Computed values

Q: What does r²SCAN+D3(BJ) give for RePtS2Se2 (Cm)?
A: The ⟨d⟩ from the Re site to its 8 NNs is 2.582 Å.